Formula; Space group; System; Functional; Remark; Result; experiment
thermal ALD of PtSi on Si-terminated PtSi(011) (b < a < c setting) using PtCl2(CO)2 followed by Si3H8; -; doses: 10 Pa for 2 s then 100 Pa for 10 s, with 5 s purges; a mean-field microkinetic model on optB88-vdW//rev-vdW-DF2 (worse than guessing on published processes); "this model missed its lab check; growth from the precursor alone may be false; the model has no sink for the precursor's carbon, so any that stays limits growth; some by-products' volatility is assumed; saturation is unsure, as dense layers rebuild the surface; no growth of PtSi, with solid C favoured; that may be false, as this functional puts deposition too far uphill"; "net Pt growth per cycle at 100 °C 0.00 atoms/nm²; net Si growth per cycle at 100 °C 0.00 atoms/nm²"; -
TiSi2; Cmcm; interstitial P atom (P_i); PBEsol; "not checked against measurements; a host atom left its site as it relaxed"; "E_f − E_f,min for P sites, Ti-rich limit bounded by zero native defect formation energy 5.79 eV; E_f − E_f,min for P sites, Si-rich limit bounded by zero native defect formation energy 4.53 eV; defect formation energy relative to the lowest-energy P site, with chemical potentials halfway between their extremes 5.16 eV"; -
the reaction CH3C(O)CHC(O)CHO* → CH3C(O)CHC(O)CO* + H* on Cu(111); -; -; harmonic transition-state theory on RPBE//rev-vdW-DF2; -; "log10 k_fwd (s⁻¹) at 200 °C 9.0; log10 k_fwd (s⁻¹) at 300 °C 9.9; log10 k_fwd (s⁻¹) at 400 °C 10.6; log10 of the site-normalized backward rate constant in s⁻¹ at unit coverages, 300 °C 9.2"; -
ordered Sc0.125Al0.875N; Cm; interstitial Cl atom (Cl_i), chemically ordered alloy; r2SCAN with HSE06 band edges; "a lower state may be missing; a charge may not be stable; the carriers may be the host's own"; maximum stable charge state, q_max 4 e; -
hydroxylated bixbyite Y2O3(111) [3.1 bridging OH nm⁻², 0.5 OH nm⁻² → Cl]; -; 1.94 nm² surface cell; r2SCAN+rVV10; from a provisional projection; "mean Cl-Y ICOHP for added Cl bonded to 3 Y -1.95 eV; mean ICOBI per Cl–Y bond, added Cl with 3 Y neighbours 0.29"; -
single yttrium atom on free-standing graphene with a divacancy whose 4 rim atoms alternate N, O, N, ...; -; -; r2SCAN+rVV10; this method missed its lab check; "binding energy at the global-minimum site with respect to the free atom, positive if bound 6.49 eV; E_TS − E_free atom for penetration through the sheet -4.59 eV; energy relative to bulk Y at its deepest site -2.15 eV; E_f of the penetration transition state (μ_Y = bulk Y) -0.25 eV; ΔE at the most stable site, relative to an adatom on the defect-free sheet -4.74 eV; energy at the through-sheet saddle point with respect to an adatom on the defect-free sheet -2.84 eV"; -
thermal ALD growth of Ir on Ir(111) with the (η⁵-C5H5)Ir(CO)2 half-cycle followed by the O2 half-cycle; -; doses: 10 Pa for 2 s then 100 Pa for 10 s, with 5 s purges; a mean-field microkinetic model on rev-vdW-DF2 (worse than guessing on published processes); "this model missed its lab check; the precursor already loosens a ligand as it lands; the model has no sink for the precursor's carbon, so any that stays limits growth; self-limited growth"; net Ir growth per cycle at 300 °C 5.0 atoms/nm²; -
gaseous Si(CF3)3; -; name: tris(trifluoromethyl)silicon; ωB97X-D3(BJ); -; "Hirshfeld charge on Si 0.30 e; Hirshfeld charge on each trifluoromethyl ligand -0.10 e; Hirshfeld N_α − N_β for the Si atom 0.77; Hirshfeld spin population on each trifluoromethyl ligand 0.07"; -
amorphous InGaZnO4 cooled from the melt at 270 K/ps; -; In atom (bonded to 5 O at 2.08 to 2.24 Å), no defects, quench #8; r2SCAN with semicore states; "such values missed their lab check, which had only other elements; a learned potential made the glass"; ¹¹⁵In quadrupole coupling C_Q (eQV_zz/h) 272 MHz; -
aqueous [ZrCl(OH)4(H2O)]⁻ ion; -; octahedral, S = 0; B3LYP-D4/C-PCM with 12 explicit outer waters; a species may have a lower form; "average zirconium–chlorine bond length 2.732 angstrom; mean zirconium–oxygen distance for coordinated OH⁻ 2.044 angstrom; mean Zr–O(water) bond distance 2.342 angstrom; number of H-bonds donated to outer-shell waters 5; number of H-bonds accepted by the solute from the outer waters 8"; -
GaP; F-43m; Frank partial of interstitial type, Burgers vector 1/3⟨111⟩, line along ⟨110⟩, fault plane (111), lowest core structure found, dipole array with cores 19 Å apart; r2SCAN; "not checked against measurements; the cell has little or no gap, so it may not be converged"; "smallest bond angle in the phosphorus-core dislocation structure 76 degrees; max. bond angle, P dislocation core 162 degrees"; -
dried a-SiO2 slab with a free OH coverage of 1.4 nm⁻² and strained Si exposed at the surface; -; "Cl atom (in ClF; bonded to F, and to O of the surface) of reacted ClF3 (split into ClFO (with O from the slab, with no bond to the surface) and 2 × F (on Si)), 0.69 nm⁻² coverage"; r2SCAN on r2SCAN+rVV10 geometries; "one small patch, and a learned potential made the glass; the surface is metastable, as it has a lower form; other products may be lower"; Q_Bader of Cl (ground state) 1.21 e; -
bare Ru(0001) slab; -; "surface Ru atom (bonded to H and 9 Ru, and to Si of the adsorbate; 0.1 Å above the adsorbate-free surface's top heavy atom; one of 3 alike) beside intact adsorbed SiH3, 0.99 nm⁻² coverage"; r2SCAN+rVV10; at best metastable, as a reacted form is lower; "bonded Ru–H distance 1.72 angstrom; shortest Ru–Ru bond length 2.62 angstrom; maximum bond distance r_max(Ru–Ru) 2.83 angstrom; Ru(surface)-Si(adsorbate) bond distance 2.41 angstrom"; -
gas-phase ion-pair dissociation e⁻ + AlH3(PH3) → AlH2(PH3)⁺ + H⁻ + e⁻; -; -; CCSD(T)//ωB97X-D3(BJ); not checked against measurements; thermochemical reaction threshold ΔE(0 K) 8.75 eV; -
H-terminated Si(111) with one H per top-layer Si atom; -; etch step (*Si)SiBr3 + Br2(g) → *SiBr + SiBr4(g) (Br2 breaking the last Si-Si back bond), 1.15 nm² surface cell; rev-vdW-DF2//r2SCAN+rVV10; "r2SCAN+rVV10 missed its lab check on barriers; a lower path may exist"; "activation energy from the adsorbed state 1.30 eV; apparent activation barrier relative to the separated reactants 0.95 eV; activation energy of the reverse reaction, measured from the adsorbed products 3.39 eV; overall barrier including desorption (largest rise from any state to a later one) 1.30 eV"; -
cubic BN; -; Ta substituting for B (Ta_B); G0W0 from r2SCAN + r2SCAN relaxation energies; "spin-orbit coupling matters here, and is left out; less sure for a partly filled d or f shell; the host's gap may be too narrow; not converged with the cell's size; not checked against measurements"; E(2+/+) - E_VBM 2.85 eV; -
reaction VCl4(g) → VCl3(g) + Cl(g); -; -; B2GP-PLYP-D3(BJ)//ωB97X-D3(BJ); not checked against measurements; BDE at 0 K 3.34 eV; -
free-standing cubic (P-43m) HfO2(111) slab with 3 cation layers; -; no adsorbates, symmetry imposed; one-shot HSE06 on r2SCAN+rVV10 orbitals and geometries; "not checked against measurements; keeps its phase only while its symmetry is held"; "γ_surf (mean of both faces) 1.12 J/m2; total energy relative to the bulk m-phase (P21/c) 703.7 meV per cation"; -
amorphous Ga2O3; -; "Ga atom (bonded to 5 O; to 4 O without the defect; 3.82 Å from the defect) at interstitial H (charge -1; as H on metal; nearest metals Ga at 1.6 Å, Ga at 2.1 Å, Ga at 2.8 Å, Ga at 2.8 Å and Ga at 3.5 Å)"; r2SCAN; "not checked against measurements; a learned potential made the glass; usually not the lowest form at this charge; without the cell's charged background, about 0.2 eV higher per unit of positive charge; with the core hole its sign may differ"; "Ga 1s binding energy shift in the initial-state approximation, relative to the Ga mean in the pristine film -0.14 eV; initial-state Ga 1s core-level binding energy shift relative to the same atom in the defect-free structure -0.37 eV"; -
clean β-Si3N4(10-10) slab; -; "Al atom (in CH3Al; bonded to C, and to 3 N of the surface) of reacted AlMe2Cl (split into CH3Al (on N), CH3 (on Si) and Cl (on Si)), 0.76 nm⁻² coverage"; HSE06 ΔSCF on r2SCAN+rVV10 geometries; "not checked against measurements; other products may be lower"; Al 2p3/2 core-level shift with respect to Al bound to 2 C and Cl in gaseous dimethylaluminum chloride -0.88 eV; -
Ca and Hf co-doped wurtzite AlN (16.7% and 16.7% of cation sites, respectively); -; no applied stress, one SQS realization with cell contents Al32Ca8Hf8N48, uniformly poled (one domain); LDA; not checked against measurements; "C11 271 GPa; C12 138 GPa; C13 123 GPa; C33 212 GPa; C44 81 GPa"; -
adsorbed AlCl2F on Al/Ni-terminated NiAl(110); -; -; optB88-vdW//rev-vdW-DF2; the same calculation in rev-vdW-DF2 missed its lab check; "binding energy to the surface (negative if bound) -1.83 eV; reaction energy to form it from solid aluminum and gaseous HCl, HF and H2 -5.38 eV"; -
ordered In0.75Al0.25As; P-43m; interstitial Ta atom (Ta_i), chemically ordered alloy; r2SCAN+rVV10; "the spin is unsure; a lower state may be missing"; local magnetic moment on the Ta atom in charge state +1, within its PAW sphere 1.09 μ_B; -
Ni2H; P-3m1; -; RPBE//rev-vdW-DF2; not checked against measurements; formation energy 0.06 eV per atom; NiH0.5 (alloy): formation enthalpy = -2.2 kJ/mol (298 K, calorimetry)
gaseous RhH(CH2CHCH2)2; -; -; ωB97X-D3(BJ); -; electric dipole magnitude 0.35 D; -
the aqueous reaction Br2 + GaCl2(PH2)(H2O) → PH2Br + GaBrCl2(H2O); -; undissociated molecules at 1 mol/L in pure water, no explicit solvent; r2SCAN-D4/SMD//B3LYP-D4; checked against only a few measurements; ΔG at 25 °C -188.1 kJ mol⁻¹; -
gas-phase dissociation GaMe2(dmae) → GaMe(dmae) + CH3; -; dmae: 2-dimethylaminoethoxo; B2GP-PLYP-D3(BJ)//ωB97X-D3(BJ); not checked against measurements; BDE at 0 K 3.27 eV; -
Cu4MgY; F-43m; no grain boundaries, completely diffuse surface scattering, orientation average; r2SCAN + a Boltzmann size-effect model; "not checked against measurements; its bulk resistivity comes from a calculation that missed its lab check"; "square-wire resistivity at 295 K and 5 nm linewidth 40.1 μΩ cm; square-wire resistivity at 295 K and 10 nm linewidth 26.4 μΩ cm; square-wire resistivity at 295 K and 20 nm linewidth 19.6 μΩ cm; square-wire resistivity at 295 K and 50 nm linewidth 15.6 μΩ cm"; -
surface reaction MoN(CO)(ads) → Mo(CO)(ads) + N(ads) on the Mo/N termination of β-Mo2N(001); -; -; harmonic transition-state theory on rev-vdW-DF2; "this method missed its lab check on barriers; the saddle has no imaginary mode on a rigid slab"; "log10 k_fwd (s⁻¹) at 200 °C 5.5; log10 k_fwd (s⁻¹) at 300 °C 6.7; log10 k_fwd (s⁻¹) at 400 °C 7.5; log10 of the site-normalized backward rate constant in s⁻¹ at unit coverages, 300 °C 7.8"; -
LiRh3; Imm2; axes a < c < b; RPBE; -; "a-axis lattice constant 2.695 angstrom; lattice constant b 8.714 angstrom; length of lattice vector c 4.722 angstrom"; -
gas-phase Se(OH)2 fragmentation yielding Se(OH) and OH; -; -; r2SCAN-D4//ωB97X-D3(BJ); not checked against measurements; BDE at 0 K 2.80 eV; -
the aqueous conversion of [Sn(C2H6O7P2)(H2O)3] (roughly square pyramidal, singlet, ligand bound by 2 phosphoryl O, protonated at alcohol O and phosphoryl O ×2) to [Sn(C2H6O7P2)(H2O)2] (seesaw, singlet, ligand bound by 2 phosphoryl O, protonated at alcohol O and phosphoryl O ×2); -; "balanced by liquid water; ligand, in any protonation state: 1-hydroxyethane-1,1-diphosphonate"; PBE0-D3(BJ)/SMD//B3LYP-D4 with no outer waters; not checked against measurements; standard Gibbs energy change at 25 °C -9.6 kJ mol⁻¹; -